Calculated properties

When a (0 0 1)-oriented rock-salt ZrN surface (Fm-3m) (15.9 Å thick) is calculated with r²SCAN, the surface energy per unit area is 1.6 J/m².

We ran PBEsol on a (001) film of Au3Ga2Al (about 10 Å thick ({001} on the underlying tetragonal axes), with Cu for the outermost Au) and found that its average nearest-neighbor distance ⟨d_NN⟩ is 2.490 Å, its distance between the outermost atomic planes is 8.308 Å and its nearest-neighbour distance from a substitution site to the rest of the slab is 2.362 Å.

When the (100) surface of Co2Ni3Al2 (C2/m) (7.5 Å film) is calculated with MEAM (force field), the surface energy per unit area is 2.1 J/m².

When AlGa5As2Sb4 (Pm) is calculated with SG4, the E_form is -0.1 eV/atom.

When substitutional vanadium on the Cr site in AlMnCr (I4mm) (sublattice concentration 1/9) is calculated with HSE06, the D(E) averaged from about 0.4 eV below to about 0.4 eV above E_F is 0.404 states/eV per atom.

When a (0 1 0)-oriented W3Ta surface (Immm) (4.5 Å thick) is calculated with rMS-RPBEl, the D(E) averaged from about 0.2 eV below to about 0.2 eV above E_F is 1.172 states/eV per atom.

We ran r2SCAN+SOC on substitutional Fe on the Si site (Fe_Si) (site 1 of 2) in keatite (SiO2) (sublattice concentration 1/12) and found that its computed max. energy gap near E_F is 2.630 eV and its computed occupied-unoccupied gap is 1.076 eV. As measured, undoped SiO2 (phase not stated) has a band gap of 9.0 eV (300 K).

We ran PBEsol on a neutral Si vacancy (site 5 of 5) in Ge4Si7C (R3) (24-atom cell) and found that its computed occupied-unoccupied gap is 0.000 eV.

When substitutional Cu on the Mg site (Cu_Mg) in LiNbO3-type TiMgO3 (sublattice concentration 1/8) is calculated with HSE06, the computed occupied-unoccupied gap is 3.403 eV, the net magnetic moment of the simulation cell (spin only) is 1 μB and the highest spin magnetic moment among all atomic sites is 0.759 μB.

When a (1 0 0)-oriented InAgRbCl6 surface (C2) (10.4 Å thick) is calculated with HSE06, the D(E) averaged from about 0.2 eV below to about 0.2 eV above E_F is 0.415 states/eV per atom.

When substitutional Ge on the Si site (Ge_Si) in Au4Si (C222_1) (sublattice concentration 1/6) is calculated with r²SCAN, the substitution energy E_sub is 0.4 eV.

When ordered Ta0.75Nb0.25C (R-3m) is calculated with HSE06, the E_form is -0.7 eV/atom.

We ran LDA on Zn4SeTe2S (Cm) and found that its hole conductivity effective mass (directional harmonic mean) is 0.278 m_0.

We ran r²SCAN on a (10-10)-oriented PtCo2Ir surface (R-3m) (7.6 Å thick) and found that its work function is 4.9 eV.

We ran r2SCAN+SOC on a (0 0 1)-oriented PaCs2F7 surface (C2/c) (10.4 Å thick) (remark: doubtful: it includes the strain energy of another functional's geometry) and found that its surface energy per unit area is 0.2 J/m².

We ran PBEsol+D3(BJ) on AuAgLa6O12 (C2/m) (remark: doubtful) and found that its hole conductivity effective mass (directional harmonic mean) is 1.992 m_0.